Calculated properties

## Ti54Al36O10 as a non-crystalline solid, melted and then quenched
GGA-PBEsol results
remark: a learned potential made the glass
typical distance from O to the nearest atom of the same element: 2.74 Å
typical separation between each O atom and its closest Al atom: 3.07 Å
typical separation between each O atom and its closest Ti atom: 1.98 Å
typical distance from Al to the nearest atom of the same element: 2.62 Å
typical separation between each Al atom and its closest Ti atom: 2.67 Å
typical distance from Ti to the nearest atom of the same element: 2.72 Å